r²SCAN+rVV10 predicts that TiH2Te2 (C2/m, No. 12) has a wavelength of the dip in reflectivity of 630 nm and a dip reflectivity R_dip of 20 %.
r2SCAN gives FePdPtAu (P4mm) a formation energy per atom of -0.18 eV atom⁻¹.
r2SCAN gives V2Ir3Ga (P4/mmm, No. 123) a stiffness coefficient c11 of 487 GPa, a stiffness coefficient c12 of 98.4 GPa, a stiffness coefficient c13 of 197 GPa, a stiffness coefficient c33 of 378 GPa, a stiffness coefficient c44 of 132 GPa and a stiffness coefficient c66 of 89.0 GPa.
r2SCAN predicts that Sr4AgIn12 (Im-3m, No. 229) has an unscreened plasma frequency of 4.46 eV, a root-mean-square Fermi velocity of 6.29 ×10⁵ m/s and a resistivity–mean free path product (ρλ) of 17.0 ×10⁻¹⁶ Ω m².
r²SCAN+rVV10 predicts that C11H7NO6 (P-1, No. 2) has a distance to the convex hull of 374 meV/atom, an atomization energy per atom of 5.23 eV atom⁻¹ and a theoretical density of 1.69 g cm⁻³.
r²SCAN+rVV10 shifted to the HSE06 gap predicts that C22H16N2O12 (P-1) has a refractive index n at 29° from [100] (λ = 589 nm) of 1.49, a n (λ = 589 nm, E at 30° to c) of 1.94 and a n (λ = 589 nm, E at 14° to b) of 1.95.
r2SCAN predicts that La2Cu4AuSn3 (P-4m2, No. 115) has an unscreened free-carrier plasma energy ħω_p of 4.18 eV, a minimum unscreened plasma energy over polarizations of 3.23 eV, a position of the lowest plasmon resonance of 12.77 eV, a plasmonic figure of merit −ε′/ε″ at 633 nm of 0.10, a total solar absorptance of an opaque surface of 42 % and a VLT (10 nm film) of 30 %.
r2SCAN gives CaPdGe (Pnma, No. 62) an average Ca Bader charge of 1.39 e, an average Pd Bader charge of -0.95 e and an average Ge Bader charge of -0.44 e.
r2SCAN gives Hf2CrPt9 (P4/mmm, No. 123) a magnitude of the Cr quadrupole coupling constant of 8.16 MHz and a highest nuclear quadrupole resonance frequency of chromium of 4.08 MHz.
r2SCAN gives InAlN2 (I-42d) an in-plane (ab) electron effective mass of 0.21 m_0 and an electron effective mass m_e* along the c direction of 0.21 m_0.
r2SCAN gives Hf6Zr2Fe (P-62m) an average Hf Bader charge of 0.52 e, an average Zr Bader charge of -0.50 e and an average Fe Bader charge of -2.15 e.
r2SCAN predicts that Zr2TiSn (P4/mmm, No. 123) has a d ln M/d ln V of 2.10 and a bulk modulus under hydrostatic loading of 98.6 GPa.
r2SCAN predicts that Sc4MgRh2Cu (R-3m) has an average volume per atom of 17.9 Å^3/atom.
r²SCAN+rVV10 gives TlInZrBr6 (P-31c, No. 163) an average Tl Bader charge of 0.73 e, an average In Bader charge of 0.79 e, an average Zr Bader charge of 2.25 e and an average Br Bader charge of -0.63 e.
r²SCAN+U predicts that CrSnO2 (R-3m) has a magnetization M of 0.75 μB per atom.
r²SCAN+U+rVV10 gives V3OF11 (Pc, No. 7) an average V Bader charge of 2.46 e, an average O Bader charge of -0.79 e and an average F Bader charge of -0.60 e.